Computed values

Formula & Case & Method & Remark & Result \\
\hline
amorphous InGaZnO4 & O atom (of a hydroxyl; neighbours Zn at 1.93 Å (which has 4 O), In at 2.08 Å (6 O); H at 0.986 Å; 0.99 Å from the defect) at interstitial H (charge +1; as a hydroxyl; nearest metals Zn at 2.5 Å, In at 2.6 Å, Ga at 3.0 Å, In at 3.0 Å and In at 3.2 Å), 1 eV broadening, energy scale calibrated to ZnO's measured peak & LAK with a full core hole on r2SCAN geometries & such values missed their lab check; a learned potential made the glass; includes a lasting rearrangement of the glass & onset of the O K-edge absorption (where the cross-section reaches 0.25 Mb) 533.29 eV; centroid of the O K-edge absorption (over 528 to 548 eV) 539.44 eV; peak energy of the O K-edge absorption (the only peak) 538.9 eV \\
amorphous phase of In-Ga-Zn-O with 1:2:1 cation stoichiometry & O atom (of a hydroxyl; neighbours Zn at 2.03 Å (which has 4 O), In at 2.14 Å (6 O), In at 2.44 Å (6 O); H at 0.973 Å; 0.97 Å from the defect) at interstitial H (charge +1; as a hydroxyl; nearest metals Zn at 2.4 Å, In at 2.6 Å, In at 2.6 Å, Ga at 2.9 Å and Ga at 3.0 Å), 1 eV broadening, energy scale calibrated to ZnO's measured peak & r2SCAN with a full core hole & such values missed their lab check; a learned potential made the glass & onset of the O K-edge absorption (where the cross-section reaches 0.25 Mb) 533.50 eV; centroid of the O K-edge absorption (over 528 to 548 eV) 539.35 eV; peak energy of the O K-edge absorption (1st of 2 peaks) 536.2 eV; peak energy of the O K-edge absorption (2nd of 2 peaks) 542.5 eV \\
amorphous In-Ga-Zn oxide (In:Ga:Zn = 2:1:1) & O atom (neighbours Zn at 1.98 Å (which has 4 O), In at 2.06 Å (5 O), In at 2.09 Å (6 O)), defect-free, quenched sample 2, 1 eV broadening, energy scale calibrated to ZnO's measured peak & r2SCAN with a full core hole & such values missed their lab check; a learned potential made the glass & onset of the O K-edge absorption (where the cross-section reaches 0.25 Mb) 531.39 eV; centroid of the O K-edge absorption (over 528 to 548 eV) 538.06 eV; peak energy of the O K-edge absorption (1st of 3 peaks) 534.9 eV; peak energy of the O K-edge absorption (2nd of 3 peaks) 537.4 eV; peak energy of the O K-edge absorption (3rd of 3 peaks) 542.7 eV \\
amorphous oxide of In and Ga in the atomic ratio 3:1 & O atom (neighbours Ga at 1.85 Å (which has 4 O), In at 2.19 Å (5 O), In at 2.21 Å (6 O), In at 2.34 Å (5 O)), defect-free, quenched sample 3, 1 eV broadening, energy scale calibrated to ZnO's measured peak & LAK with a full core hole on r2SCAN geometries & such values missed their lab check; a learned potential made the glass & onset of the O K-edge absorption (where the cross-section reaches 0.25 Mb) 532.09 eV; centroid of the O K-edge absorption (over 528 to 548 eV) 538.34 eV; peak energy of the O K-edge absorption (1st of 2 peaks) 533.9 eV; peak energy of the O K-edge absorption (2nd of 2 peaks) 538.4 eV \\
amorphous oxide of In and Zn in the atomic ratio 1:1 & O atom (neighbours Zn at 2.04 Å (which has 4 O), In at 2.07 Å (5 O), In at 2.14 Å (5 O), In at 2.28 Å (6 O)), defect-free, quenched sample 3, 1 eV broadening, energy scale calibrated to ZnO's measured peak & r2SCAN with a full core hole & such values missed their lab check; a learned potential made the glass & onset of the O K-edge absorption (where the cross-section reaches 0.25 Mb) 531.75 eV; centroid of the O K-edge absorption (over 528 to 548 eV) 538.24 eV; peak energy of the O K-edge absorption (1st of 2 peaks) 534.1 eV; peak energy of the O K-edge absorption (2nd of 2 peaks) 538.2 eV \\
amorphous oxide of In and Zn in the atomic ratio 1:3 & O atom (of a hydroxyl; neighbours Zn at 2.05 Å (which has 4 O), Zn at 2.06 Å (4 O), Zn at 2.08 Å (5 O); H at 0.985 Å; 0.98 Å from the defect) at interstitial H (charge +1; as a hydroxyl; nearest metals Zn at 2.5 Å, Zn at 2.5 Å, Zn at 2.6 Å, Zn at 2.6 Å and Zn at 2.6 Å), 1 eV broadening, energy scale calibrated to ZnO's measured peak & r2SCAN with half a core hole & such values missed their lab check; a learned potential made the glass; includes a lasting rearrangement of the glass & onset of the O K-edge absorption (where the cross-section reaches 0.25 Mb) 533.83 eV; centroid of the O K-edge absorption (over 528 to 548 eV) 540.20 eV; peak energy of the O K-edge absorption (1st of 3 peaks) 536.5 eV; peak energy of the O K-edge absorption (2nd of 3 peaks) 539.2 eV; peak energy of the O K-edge absorption (3rd of 3 peaks) 544.0 eV \\
amorphous In2O3 & O atom (neighbours In at 2.07 Å (which has 6 O), In at 2.10 Å (6 O), In at 2.17 Å (6 O)), defect-free, quenched sample 4, 1 eV broadening, energy scale calibrated to ZnO's measured peak & r2SCAN with half a core hole & such values missed their lab check; a learned potential made the glass & onset of the O K-edge absorption (where the cross-section reaches 0.25 Mb) 531.13 eV; centroid of the O K-edge absorption (over 528 to 548 eV) 538.42 eV; peak energy of the O K-edge absorption (1st of 3 peaks) 533.0 eV; peak energy of the O K-edge absorption (2nd of 3 peaks) 538.4 eV; peak energy of the O K-edge absorption (3rd of 3 peaks) 544.6 eV \\
amorphous In-Ga-Zn oxide (In:Ga:Zn = 5:1:3) & O atom (neighbours In at 2.07 Å (which has 5 O), In at 2.12 Å (6 O), In at 2.23 Å (5 O), In at 2.28 Å (5 O); 2.43 Å from the defect) at an O vacancy (charge +2; the missing O was bonded to 3 In; nearest metals In at 2.1 Å, In at 2.4 Å, In at 2.5 Å, Ga at 3.1 Å and Zn at 3.5 Å), 1 eV broadening, energy scale calibrated to ZnO's measured peak & r2SCAN with half a core hole & such values missed their lab check; a learned potential made the glass & onset of the O K-edge absorption (where the cross-section reaches 0.25 Mb) 531.32 eV; centroid of the O K-edge absorption (over 528 to 548 eV) 538.78 eV; peak energy of the O K-edge absorption (1st of 5 peaks) 533.4 eV; peak energy of the O K-edge absorption (2nd of 5 peaks) 535.2 eV; peak energy of the O K-edge absorption (3rd of 5 peaks) 537.4 eV; peak energy of the O K-edge absorption (4th of 5 peaks) 540.4 eV \\
amorphous In-Ga oxide (In:Ga = 1:1) & O atom (neighbours Ga at 1.88 Å (which has 3 O), In at 2.12 Å (6 O), In at 2.17 Å (6 O); 3.1 Å from the defect) at an O vacancy (charge 0; the missing O was bonded to 1 In and 2 Ga; nearest metals Ga at 1.5 Å, Ga at 1.6 Å, In at 2.3 Å, In at 3.5 Å and Ga at 3.6 Å), 1 eV broadening, energy scale calibrated to ZnO's measured peak & r2SCAN with half a core hole & such values missed their lab check; a learned potential made the glass; includes a lasting rearrangement of the glass & onset of the O K-edge absorption (where the cross-section reaches 0.25 Mb) 531.50 eV; centroid of the O K-edge absorption (over 528 to 548 eV) 538.26 eV; peak energy of the O K-edge absorption (1st of 4 peaks) 533.7 eV; peak energy of the O K-edge absorption (2nd of 4 peaks) 536.6 eV; peak energy of the O K-edge absorption (3rd of 4 peaks) 539.4 eV; peak energy of the O K-edge absorption (4th of 4 peaks) 547.2 eV \\
amorphous phase of In-Ga-Zn-O with 10:1:1 cation stoichiometry & O atom (neighbours In at 2.07 Å (which has 5 O), In at 2.10 Å (6 O), In at 2.16 Å (6 O)), defect-free, quenched sample 2, 1 eV broadening, energy scale calibrated to ZnO's measured peak & LAK with a full core hole on r2SCAN geometries & such values missed their lab check; a learned potential made the glass & onset of the O K-edge absorption (where the cross-section reaches 0.25 Mb) 531.16 eV; centroid of the O K-edge absorption (over 528 to 548 eV) 537.87 eV; peak energy of the O K-edge absorption (1st of 3 peaks) 533.3 eV; peak energy of the O K-edge absorption (2nd of 3 peaks) 536.0 eV; peak energy of the O K-edge absorption (3rd of 3 peaks) 539.3 eV \\